Computed values

Calculations on Cd1 Li2 Sn1 Te4 (I-42m, No. 121) with the Wannier-Mott model (on r2SCAN's masses and permittivity) yield an a_exc (Wannier-Mott) of 29.9 Å and an excitonic binding energy EB from the Mott–Wannier model of 0.036 eV. Calculations on K1 Sb1 Sn1 Sr3 (Pmc2_1, No. 26) with HSE06 yield a calculated smallest direct gap of 0.44 eV.